Simulation summary

ScYAl2O6 (P-3m1), ε_biax = -3% in the (0001) plane by PBE (remark: doubtful) -> mean electron mass 1.22 m_e
In3Ga3S2Se4 (Cm), uniaxial strain ∥ [100]: -2% by rev-vdW-DF2 -> mean electron mass 0.09 m_e
YInN2 (Cm) by PBEsol -> mean electron mass 0.17 m_e
In2GaAlO6 (R3) by PBE+D4 -> mean electron mass 0.22 m_e
W2Mo2Se5Te3 (P3m1) by LDA (remark: doubtful: the gap is so narrow that the bands may be inverted) -> mean electron mass 0.68 m_e
Tl2SnPbI6 (P4/mmm) by PW91 -> mean electron mass 0.09 m_e
LaBiIn2O6 (P-3m1) by PBEsol -> mean electron mass 0.58 m_e
H2ZnSO5 (P-1), -3.6% biaxial strain in the (100) plane by PBEsol -> mean electron mass 0.48 m_e